| crystal | space group | case | theory | remark | result |
|---|---|---|---|---|---|
| amorphous indium-gallium oxide (1:2 In:Ga) | - | O atom (bonded to 1 In and 2 Ga; 2.93 Å from the defect) at an O vacancy (charge +2; the missing O was bonded to 1 In and 2 Ga; nearest metals In at 2.4 Å, Ga at 2.5 Å, Ga at 2.6 Å, Ga at 2.8 Å and Ga at 3.2 Å) | LAK on r²SCAN geometries | such values missed their lab check; a learned potential made the glass; includes a lasting rearrangement of the glass | nuclear quadrupole coupling constant C_Q of ¹⁷O 4.91 MHz |
| MgZn7Se8 | #216 | Gd incorporated on the Mg sublattice, ordered alloy | DD-RSH-CAM + a hydrogenic model with r²SCAN's band mass | this method missed its lab check; 4f levels left out | (+1/0) thermodynamic transition level above the valence band edge 3.18 eV; donor ionization energy (+1/0) 0.02 eV |
| S-substituted BAs (F-43m, As-site dopant fraction 3.12%, dopant concentration 1.1×10²¹ cm⁻³) | - | periodic charge-neutral doping, pristine r2SCAN lattice constants, SOC not included | TASK on r²SCAN geometries | not checked against measurements | band velocity at E_F normalised to the undoped value after correction for band folding by the dopant array 0.93; spectral weight of the unfolded band at the Fermi surface 87 %; S band character at E_F 8.1 %; fraction of the band on the replaced host atom prior to doping, at the Fermi surface 1.8 % |
| O-site vacancy at the (010)-plane 180° domain wall in Pca2₁ orthorhombic HfO2 | - | with the tetragonal pattern kept and the polar layers in register, at -1% biaxial strain across the polar axis, charge 0, defect at (0.25, 0.25, 0.25) of the non-polar parent's cell, 4-fold O site, one defect per 53 Å² of wall, wall moving with oxygen staying in its cation tetrahedron | r²SCAN on r²SCAN+rVV10 geometries | not checked against measurements | energy barrier for the domain wall to step through the defect in the easier direction 0.186 eV; ΔE‡ of the domain-wall step through the defect, harder direction 0.286 eV; largest overall uphill energy for the domain wall to get past the defect, easier of the two directions 0.302 eV; overall migration barrier of the domain wall past the defect in the harder direction 0.302 eV; energy barrier for moving the defect-free domain wall over the same wall area 0.235 eV |
| glassy La2Si2O7 | - | one H2O molecule, most favorable site in one cell, center to nearest glass atom 1.25 Å before insertion, shortest contact after insertion 1.49 Å for H–O | PBE0-D3(BJ) on r²SCAN+rVV10 geometries | not checked against measurements; a learned potential made the glass; bonds of the glass change; for the intact gas, which may also react with the glass; counted from a lower form of the glass | solution energy E_sol (gas-phase reference, negative = bound) -1.39 eV |
| H2 adsorbed on Al-terminated Al3Ta(110) precovered with 17.2 Al per nm² | - | 1.4 nm² cell | rev-vdW-DF2 | this method missed its lab check on clean surfaces; a stray imaginary mode, so a lower structure may lie near | E_ads (negative if bound) -0.05 eV; adsorption energy relative to that on the clean surface (positive = destabilized) 0.01 eV |
| the gas-phase abstraction Sn(CH3)4 + Cl → Sn(CH2)(CH3)3 + HCl | - | - | CCSD(T)//ωB97X-D3(BJ) | - | enthalpy of reaction at 298 K -0.1 kJ/mol |
| CH3CH2OH(ads) → CH3CHOH(ads) + H(ads) on Me-amd-precovered (3.1 nm⁻²) Ru(0001) | - | 1.59 nm² cell, Me-amd: N,N'-dimethylacetamidinate | RPBE//rev-vdW-DF2 | not checked against measurements | ΔE_rxn (species adsorbed separately) 1.11 eV |
| bare Pd(111) | - | O atom (in OH; bonded to H, and to 3 Pd of the surface) of the adsorbed product of the step H2O → OH* + H* (H2O dissociates at a bond to H), coverage 0.95 per nm² | r²SCAN ΔSCF on r²SCAN+rVV10 geometries | the product may have lower forms | O 1s binding energy (referenced to the Fermi level, calibrated to one measured line) 530.51 eV |
| HfZrO4 (hafnium zirconate) | #7 | Rh incorporated on the Hf sublattice, total spin moment of 2 μB in the +1 charge state and 1 μB in the 0 charge state | hybrid DFT (HSE06) | such energies were too low in their lab check | E_em for electron capture at q = +1 (vertical, if radiative) 3.52 eV; E_opt (vertical), electron photoionization to the conduction band from charge 0 5.43 eV |
| tetragonal (P42/nmc) ZrO2 with La on 6.25% of the cation sites, Sc on 6.25% of the cation sites and compensating vacancies on 3.12% of the O sites | - | stress-free, one quasi-random Zr28La2Sc2O62 cell | DFT (r2SCAN) | the same calculation in r2SCAN+rVV10 missed its lab check; the tetragonal cell is distorted, and is tetragonal only on average; the cell is held, and may deform if free; functionals disagree widely | average clamped static dielectric constant 74.2; ε_min^S (static, smallest principal value) 26.9; intermediate principal static dielectric constant (strain-clamped) 47.7; largest principal static ε_r at constant strain 147.9 |
| amorphous In-Ga-Zn oxide (In:Ga:Zn = 3:1:1) | - | In atom (neighbours O at 2.09, 2.10, 2.28 and 2.29 Å; H at 1.91 Å; nearest metal Ga at 3.19 Å; 1.91 Å from the defect) at an O vacancy holding one H (charge +1; as H on metal; the missing O was bonded to 4 In; nearest metals In at 2.1 Å, In at 2.2 Å, In at 2.6 Å, In at 2.6 Å and In at 3.7 Å) | LAK ΔSCF on r²SCAN geometries | not checked against measurements; a learned potential made the glass; without the cell's charged background, about 0.2 eV higher per unit of positive charge | In 3d XPS binding energy shift vs. the mean over In atoms in the defect-free film 0.54 eV |